CeRu3B2 (space group P6/mmm) by r2SCAN → Ru-site Vzz -7.34 ×10²¹ V/m², Ru-site field-gradient asymmetry parameter 0.99, magnitude of CQ(Ru) 81.7 MHz, highest pure quadrupole resonance frequency of ruthenium 21.6 MHz, B-site Vzz -0.11 ×10²¹ V/m², B-site field-gradient asymmetry parameter 0.00
PbBiF5 (space group P1) by r2SCAN → Pb-site Vzz 6.37 ×10²¹ V/m², Pb-site field-gradient asymmetry parameter 0.59, Bi-site Vzz -28.3 ×10²¹ V/m², Bi-site field-gradient asymmetry parameter 0.77, magnitude of CQ(Bi) 288 MHz, highest pure quadrupole resonance frequency of bismuth 45.6 MHz
Pd3Ba2As (space group No. 25) by r2SCAN → As-site Vzz -10.9 ×10²¹ V/m², As-site field-gradient asymmetry parameter 0.46, magnitude of CQ(As) 81.8 MHz, highest pure quadrupole resonance frequency of arsenic 42.3 MHz
Ba3Zn2Ga (space group C2/c) by r2SCAN → Zn-site Vzz -6.36 ×10²¹ V/m², Zn-site field-gradient asymmetry parameter 0.26, magnitude of CQ(Zn) 18.8 MHz, highest pure quadrupole resonance frequency of zinc 5.55 MHz, Ga-site Vzz -5.86 ×10²¹ V/m², Ga-site field-gradient asymmetry parameter 0.80
Al6Fe6Mg (space group No. 71) by r2SCAN → Mg-site Vzz -0.38 ×10²¹ V/m², Mg-site field-gradient asymmetry parameter 0.99, magnitude of CQ(Mg) 1.81 MHz, highest pure quadrupole resonance frequency of magnesium 0.481 MHz
TcRbCsO4 (space group No. 11) by r2SCAN → Cs-site Vzz -2.72 ×10²¹ V/m², Cs-site field-gradient asymmetry parameter 0.90, magnitude of CQ(Cs) 0.226 MHz, highest pure quadrupole resonance frequency of cesium 0.044 MHz, Rb-site Vzz -4.50 ×10²¹ V/m², Rb-site field-gradient asymmetry parameter 0.26
NpGdBa2O6 (space group No. 225) by r²SCAN+U → Ba-site Vzz 0.31 ×10²¹ V/m², Ba-site field-gradient asymmetry parameter 0.00, magnitude of CQ(Ba) 1.79 MHz, highest pure quadrupole resonance frequency of barium 0.893 MHz, Gd-site Vzz 2.11 ×10²¹ V/m², Gd-site field-gradient asymmetry parameter 0.00
YSc2PdO (space group P4/mmm) by r2SCAN → Y-site Vzz 0.32 ×10²¹ V/m², Y-site field-gradient asymmetry parameter 0.00, Sc-site Vzz -3.06 ×10²¹ V/m², Sc-site field-gradient asymmetry parameter 0.40, magnitude of CQ(Sc) 16.3 MHz, highest pure quadrupole resonance frequency of scandium 3.43 MHz